| crystal | case | theory | remark | result |
|---|---|---|---|---|
| bare TaN(100) (cubic, distorted) | reaction Ta(NMe2)5 → Ta(NMe2)4* + NMe2* (Ta(NMe2)5 = pentakis(dimethylamido)tantalum) at a full inhibitor layer of bis(dimethylamino)dimethylsilane (bound by SiMe2(NMe2)2 → SiC4H12N* + C2H6N*; 1.3 per nm²), less one molecule per cell,, cell footprint 1.54 nm², gas pressure set to 10 Pa | transition-state theory on r2SCAN+rVV10 | not checked against measurements; from a constrained structure, not a true saddle; its electronic state is in doubt; the ideal slab's distortion is peculiar to this cell; the product can fall back, so it assumes a further step that takes 1 s; with estimated vibrations | log10 of net reaction events per site per second at 150 °C, disregarding competing reactions 1.6; log10 of net reaction events per site per second at 250 °C, disregarding competing reactions 1.5; log10 of net reaction events per site per second at 350 °C, disregarding competing reactions 0.4 |
| disordered RuO2 layer on Ru(0001), with 3.8 OH per nm² (a model of ruthenium's native oxide) | reaction O-H* + Ru(EtCp)2 → O-Ru(EtCp)* + EtCpH (Ru(EtCp)2 = bis(ethylcyclopentadienyl)ruthenium) at a full inhibitor layer of bis(dimethylamino)dimethylsilane (bound by SiMe2(NMe2)2 + H* → SiC4H12N* + C2H7N; 1.9 per nm²), less one molecule per cell,, 1.57 nm² cell | r2SCAN+rVV10 | one patch of a glass that a learned potential made | reacting H-C distance at the transition state 1.33 Å; reacting Ru-O distance at the transition state 2.01 Å; reacting O-H distance at the transition state 1.24 Å; minimum reacting Ru-C separation at the transition state among 5 2.29 Å; largest of 5 reacting Ru–C interatomic distances at the saddle point 3.62 Å |
| fully H-covered 4H-SiC(0001) with one adatom on each top Si site | MoF6 adsorbed, surface cell area 0.98 nm² | transition-state theory on HSE06-D3(BJ)//r2SCAN+rVV10 | not checked against measurements; an electron probably moves on adsorption; on the hexagonally stacked one of this polytype's two terraces | log10 of the rate constant for non-dissociative desorption in s⁻¹ at 150 °C 12.7 |
| clean W(110) | reaction Mo(CO)6 → Mo(CO)5* + CO* at a full inhibitor layer of aniline (bound by aniline → C6H6N* + ½ H2; 2.7 per nm²), cell footprint 1.48 nm², gas pressure set to 10 Pa | transition-state theory on optB88-vdW//r2SCAN+rVV10 | not checked against measurements; from a constrained structure, not a true saddle; the top may be a constrained point on the way into the layer; with estimated vibrations | Arrhenius E_a of the reaction from the adsorbed state at 250 °C 0.49 eV; log10(k/s⁻¹) from the adsorbed state at 250 °C 5.3; base-10 logarithm of the reverse rate coefficient in s⁻¹ at 250 °C -3.8; log10 of the reactive sticking probability at 250 °C -5.4 |
| amorphous Al2O3 surface bearing 7.2 OH groups per nm² | reaction MoCl5 → MoCl4* + Cl* at a full inhibitor layer of phenylphosphonic acid (bound by PhPO3H2 + OH* → PC6H6O3* + H2O; 3.6 per nm²), less one molecule per cell,, surface cell area 1.11 nm² | HSE06-D3(BJ)//r2SCAN+rVV10 | not checked against measurements; one patch of a glass that a learned potential made; the reference layer relaxed to a lower form; the slab has a lower form | ΔE_rxn (separated reactants → adsorbed products) 0.52 eV |
| (101) surface of α-cristobalite SiO2 at a coverage of 4.9 NH2 nm⁻² | tetrakis(ethylmethylamido)hafnium adsorbed, cell footprint 1.63 nm², gas pressure set to 10 Pa | transition-state theory on ωB97M-V//r2SCAN+rVV10 | not checked against measurements; the slab has a lower form; the surface is metastable, as it has a lower form | log10 of the equilibrium fractional coverage by the intact molecule at 250 °C, ignoring reactions -8.4 |
| bare Ru(0001) | reaction C3H8ClSi* → CH2* + C2H6ClSi* at a full inhibitor layer of chlorotrimethylsilane (bound by SiMe3Cl → SiC3H8Cl* + ½ H2; 2.5 per nm²), 1.57 nm² cell | transition-state theory on rev-vdW-DF2//r2SCAN+rVV10 | r2SCAN+rVV10 missed its lab check on layers' densities and losses; faster ways of decomposing weren't searched; some of the layer's molecules broke further as it was packed; the product can fall back, so it assumes a further step that takes 1 s; the products may lie far above their lowest places; with estimated vibrations | log10 of net reaction events per site per second at 150 °C, disregarding competing reactions 3.0; log10 of net reaction events per site per second at 250 °C, disregarding competing reactions 2.2; log10 of net reaction events per site per second at 350 °C, disregarding competing reactions 1.7; log10 of net reaction events per site per second at 450 °C, disregarding competing reactions 1.3 |
| chlorinated monoclinic HfO2(-111) surface with 2.3 terminal and 6.9 bridging Cl atoms per nm² | reaction Cl* + MoO2Cl2 → MoO2Cl3* (bound by one of its O in the place of that Cl), surface cell area 1.31 nm² | optB88-vdW//r2SCAN+rVV10 | not checked against measurements; includes the strain of a crowded layer | ΔE_rxn (separated reactants → adsorbed products) -0.51 eV |